First-principles data

Formula & System & Method & Remark & Result \\
\hline
gaseous TiCl3(OiPr)⁻ & doublet, anion of: trichloro(isopropoxo)titanium & ωB97X-D3(BJ) & - & distance from the Ti centre to the nearest ligand Cl atom 2.308 Å; longest Ti–Cl distance from the central atom to a ligand 2.329 Å; interatomic distance d(Ti-O) 1.818 Å; smallest angle between two Ti–Cl bonds at the same Ti atom 107 °; largest Cl–Ti–Cl bond angle 110 °; minimum Cl-Ti-O angle 104 ° \\
gaseous TiCl3(OiPr)⁺ & doublet, cation of: trichloro(isopropoxo)titanium & ωB97X-D3(BJ) & the ion is at best metastable & distance from the Ti centre to the nearest ligand Cl atom 2.123 Å; longest Ti–Cl distance from the central atom to a ligand 2.136 Å; interatomic distance d(Ti-O) 1.922 Å; smallest angle between two Ti–Cl bonds at the same Ti atom 112 °; largest Cl–Ti–Cl bond angle 113 °; minimum Cl-Ti-O angle 104 ° \\
gaseous TiCl4(PH3) & - & PBE0-D3(BJ) & - & shortest centre–ligand Ti–Cl bond length 2.192 Å; maximum centre–ligand Ti–Cl bond distance 2.206 Å; d(Ti-P), centre to ligand 2.692 Å; intrinsic atomic orbital charge on the central Ti 1.14 e; atoms-in-molecules (AIM) charge of the central Ti atom 2.07 e \\